Calculated properties

With HSE06 hybrid DFT, we obtain for a (100)-oriented surface of tantalum cobalt silicide Ta₄CoSi (#97) (thickness t = 12.2 Å) (remark: doubtful: it includes the strain energy of another functional's geometry) a surface energy σ of 3.30 J m-2.
With HSEsol, we obtain for a (101̄0)-oriented surface of scandium vanadium boride ScV₂B₆ (#191) (thickness t = 13.6 Å) (remark: doubtful: it includes the strain energy of another functional's geometry) a surface energy σ of 4.41 J m-2.